Compound & Symmetry & Case & Functional & Remark & Enthalpy relative to the wurtzite phase [meV atom⁻¹] \\
\hline
CdS (cadmium sulphide) & P6$_3$/mmc & 3 GPa & PW91 & doubtful: it includes the strain energy of another functional's geometry & 54.36 \\